Simulation summary

compound  space group  system  functional  remark  me* [m_e]
orthorhombic ordered Zr0.75Hf0.25O2  Amm2  -  DFT (PBE)  -  0.86
cubic hafnium silicate  F-43m  -  DFT-LDA  -  0.53
orthorhombic Tl5RbCl5Br  Pmmm  biaxial ε∥ = -1.6%, (001) plane  DFT (PBE)  -  0.37
MnO2  P42nm  at 4 GPa  r²SCAN+rVV10  -  1.23
calcium hydride bromide  -  isolated sheet  PBE+SOC  -  0.57
PbS2O5  P21/c  +2% biaxial strain in the (001) plane  DFT (PBEsol)  doubtful  1.46
trigonal ordered ZnS0.25Se0.5Te0.25  P3m1  +2.4% (0001) biaxial strain, out-of-plane dimension fixed  DFT (PBE)  doubtful: the gap is so narrow that the bands may be inverted  0.09
hexagonal ordered In0.5Ga0.5S0.5Se0.5  P-6m2  -  PBE+D3(BJ)  -  0.13
CdZn3SSe3  R3m  -  WC  -  0.10
trigonal Al6P5As  P3m1  1 GPa  DFT (PBEsol)  -  0.32
t-zirconia  -  under uniaxial strain of +3% in the [110] direction  DFT (PBE)  -  0.76
copper(I) iodide  -  isolated sheet  DFT-LDA  -  0.33
tetragonal Sr3Zr2SnO9  P4/mmm  keeping the Sr3Ti2SnO9 lattice  r2SCAN meta-GGA  -  0.50
rhombohedral titanium orthosilicate  R-3m  -  DFT (PBEsol)  -  3.07
monoclinic ordered Mg0.75Zn0.25S  C2/m  biaxial ε∥ = +2.4%, (010) plane  DFT (PBEsol)  -  0.34
monoclinic ordered ZrGe0.5Si0.5O4  C2/m  -  r2SCAN meta-GGA  -  0.47
trigonal GaAlBP3  P3m1  -  WC  -  0.38
rhombohedral SrAl2B2S7  R32  -  PBE+D3(BJ)  -  1.02
Hf3TiS8  P-4m2  -  vdW-DF-C09  -  0.17
rhombohedral Li4PCl  R-3m  biaxial ε∥ = +1%, (0001) plane  DFT-LDA  -  0.31
trigonal ordered W0.75Mo0.25SSe  P3m1  under uniaxial strain of -2.4% in the [1-100] direction  PBE+D3(BJ)  doubtful  0.54
tetragonal sodium tetrathiostannate  P-421c  -  r2SCAN meta-GGA  -  0.36
rhombohedral ordered AlP0.4As0.6  R3m  biaxial ε∥ = +1%, (0001) plane  r2SCAN meta-GGA  -  0.33
rhombohedral chromia  R-3c  -  DFT (PBEsol)  -  1.87
monoclinic ordered Sn0.25Ge0.75Se  Pm  under uniaxial strain of +2% in the [100] direction  rev-vdW-DF2  doubtful  0.38
hexagonal ordered MoSe0.5Te1.5  P-6m2  biaxial ε∥ = -2%, (0001) plane  rev-vdW-DF2  doubtful: the gap is so narrow that the bands may be inverted  0.59
Sr2HfSnO6  Fm-3m  at 4.5 GPa  DFT (PBE)  -  0.35
cubic Pb2ZrSnO6  Fm-3m  -  DFT (PBEsol)  -  0.27
tetragonal GaNO4  I-4  -  DFT (PBEsol)  -  0.56
tetragonal ordered PbHf0.5Ti0.5O3  P4mm  biaxial ε∥ = -0.75%, (100) plane  PBEsol+U  -  0.31
NaLaTi2O6  P4/mmm  on the lattice of NaLaZr2O6  LAK  -  0.83
GeO2  C2221  -  DFT (PBEsol)  -  0.50